Calculated properties

4H-SiC (P63mc), Al on Si's site next to Cl on C's site, 4H polytype, charge -1, spin 1/2, on the hexagonal site of C and the quasi-cubic site of Si, about C1 symmetry, nucleus: Cl with 2 Si at 2.17 to 2.47 Å and 1 Al at 2.25 Å, part of the defect, 2.47 Å from the atom with the most spin
functional: DD-PBE0 on HSE06 geometries
remark: the isotropic part lacks core polarization
isotropic hyperfine parameter A_iso of chlorine-35: 39.9 MHz
anisotropic ³⁵Cl hyperfine parameter b (A∥ = a + 2b): 2.25 MHz

monoclinic ZrO2 (P21/c), Cl on O's site next to Ta on Zr's site, charge +1, spin 1/2, on the O site with 3 Zr at a mean 2.09 Å, about C1 symmetry, nucleus: Cl with 1 Ta at 2.37 Å, 2 Zr at 2.45 to 2.61 Å and 3 O at 2.63 to 2.71 Å, part of the defect, 2.37 Å from the atom with the most spin
functional: hybrid DFT (HSE06)
remark: the isotropic part lacks core polarization; in a test radical the isotropic part was over 25% off the all-electron value
isotropic hyperfine parameter A_iso of chlorine-35: -5.99 MHz
anisotropic ³⁵Cl hyperfine parameter b (A∥ = a + 2b): 1.45 MHz